## α-aluminium oxide (R-3c, no. 167), Mg_Al-Zn_Al complex, charge +1, spin 3/2, about C1 symmetry, nucleus: O with 2 Al at 1.85 to 1.93 Å, 1 Mg at 1.95 Å and 1 Zn at 1.98 Å, 4.2 Å from the atom with the most spin
r²SCAN on HSE06 geometries results
remark: in a test radical the isotropic part was over 25% off the all-electron value
¹⁷O isotropic hyperfine coupling constant: -16.2 MHz
anisotropic ¹⁷O hyperfine coupling constant b (A∥ = a + 2b): -14.1 MHz